Calculated properties

Compound, Space group, Functional, Remark, net magnetic moment μ [μB per atom]
AgO, Fm-3m, r2SCAN+rVV10, -, 0.00
DyPt3Ga2, P63/mmc, DFT-r2SCAN, 4f moments left out, 0.00